| formula | symmetry | theory | result |
|---|---|---|---|
| La$_6$Zn$_2$C | P2$_1$/c | r2SCAN | saturation magnetization 0.015 T; spin polarization ratio at the Fermi level -3 % |
| La$_4$RhInGe$_4$ | C2/m | r2SCAN | saturation magnetization 0.014 T; spin polarization ratio at the Fermi level -3 % |
| Mn$_5$GaSe$_8$ | F-43m | r2SCAN | saturation magnetization 0.45 T; spin polarization ratio at the Fermi level 98 % |
| Ag6HfF12 | R-3 | r2SCAN | saturation magnetization 0.080 T; spin polarization ratio at the Fermi level -100 % |
| Sc$_3$PtN | Pm-3m | r2SCAN | saturation magnetization 0.18 T; spin polarization ratio at the Fermi level 10 % |
| Sr$_3$Pa$_2$PuAs$_6$ | C2/m | r2SCAN+rVV10 | saturation magnetization 0.21 T; spin polarization ratio at the Fermi level 89 % |
| Ca2MnSbO6 | P-1 | r2SCAN+U | saturation magnetization 0.40 T |
| MgCo$_6$GaC$_2$ | Fm-3m | r2SCAN | saturation magnetization 0.62 T; spin polarization ratio at the Fermi level 11 % |
| La$_2$ZrCo$_9$ | R-3m | r2SCAN | saturation magnetization 0.75 T; spin polarization ratio at the Fermi level -51 % |
| Bi$_6$PuO$_{12}$ | P-1 | r2SCAN+U | saturation magnetization 0.076 T |
| TlPu2I6 | P-31m | r2SCAN+rVV10 | saturation magnetization 0.31 T |
| TiMnSb | Pnma | r2SCAN | saturation magnetization 0.43 T; spin polarization ratio at the Fermi level -57 % |
| ScNpBr$_6$ | C2/m | r2SCAN+rVV10 | saturation magnetization 0.18 T |
| Rb$_2$NaZnF$_6$ | Fm-3m | r2SCAN | saturation magnetization 0.078 T; spin polarization ratio at the Fermi level -100 % |
| NiPdIO$_6$ | P4$_2$nm | r2SCAN | saturation magnetization 0.16 T; spin polarization ratio at the Fermi level -33 % |
| Fe$_5$Ga | C2/m | r2SCAN | saturation magnetization 2.05 T; spin polarization ratio at the Fermi level -18 % |
| Ag2PuCl6 | P42/mnm | r2SCAN+U | saturation magnetization 0.19 T |
| Li$_2$ScPuSe$_4$ | P2/m | r2SCAN | saturation magnetization 0.32 T |
| Ca3YNi8 | R3m | r2SCAN | saturation magnetization 0.089 T; spin polarization ratio at the Fermi level -32 % |
| NaCaPuCl6 | P-31c | r2SCAN+rVV10 | saturation magnetization 0.23 T |
| La$_4$Bi$_3$ | I-43d | r2SCAN+rVV10 | saturation magnetization 0.13 T; spin polarization ratio at the Fermi level -13 % |
| Ba2PuPoO6 | C2/m | r2SCAN | saturation magnetization 0.28 T |
| V$_4$CH$_3$ | R-3m | r2SCAN | saturation magnetization 0.19 T; spin polarization ratio at the Fermi level -20 % |
| Rb3YU2Te6 | C2/m | r2SCAN+rVV10 | saturation magnetization 0.15 T |